Simulation summary

Mg₃CdS₄ [P4̄3m, #215], cadmium-site gallium, 1/8 substitution by PBEsol (remark: doubtful: the moment doesn't fit the electron count, so bands are partly filled on this k-mesh) → total magnetization of the cell 0.750 μB, maximum local spin moment 0.186 μB
cadmium(II) oxide [Pm3̄n, #223], neutral missing cadmium atom, 24 atoms per supercell by LDA → total magnetization of the cell 1.999 μB, maximum local spin moment 0.180 μB
strontium thioaluminate [Cccm, #66], neutral missing aluminum atom, 28 atoms per supercell by HSE06 (remark: doubtful) → total magnetization of the cell 0.500 μB, maximum local spin moment 0.098 μB
Sc₄Al₃N₇ [C2/m, #12], neutral missing aluminum atom (site 2 of 2), 42 atoms per supercell by LDA (remark: doubtful) → total magnetization of the cell 0.184 μB, maximum local spin moment 0.031 μB
ZnGaAlS₄ [I4̄, #82], zinc-site bismuth, 1/5 substitution by PBEsol+D3(BJ) → total magnetization of the cell 1 μB, maximum local spin moment 0.211 μB
CaWO4 [I41/a], Rh substituting for W, 25% Rh by PBEsol0 → total magnetization of the cell 1 μB
Hf3SnO8 [C2/m], neutral Hf vacancy (site 1 of 2), 36-atom cell by PBEsol+SOC → total magnetization of the cell 3.998 μB, maximum local spin moment 0.616 μB, max. abs. orbital moment on a single atom 0.002 μB
La₂PbTiO₆ [R3, #146], lead-site bismuth, 1/4 substitution by LDA → total magnetization of the cell 0.998 μB, maximum local spin moment 0.407 μB
CaCdPH [P6₃mc, #186], neutral missing hydrogen atom, 32 atoms per supercell by DSH → total magnetization of the cell 1 μB, maximum local spin moment 0.119 μB
GaAl₃P₂As₂ [Amm2, #38], neutral missing arsenic atom, 32 atoms per supercell by PBEsol (remark: doubtful) → total magnetization of the cell 0.442 μB, maximum local spin moment 0.027 μB
wolframite-type nickel(II) tungstate, tungsten-site arsenic, x_As = 12.5% by PBEsol (remark: not the ground state) → total magnetization of the cell 15.06 μB, maximum local spin moment 1.483 μB
phosphorus pentabromide [Pbcm, #57], neutral missing bromine atom (site 1 of 4), 48 atoms per supercell by optB86b-vdW → total magnetization of the cell 1.002 μB, maximum local spin moment 0.156 μB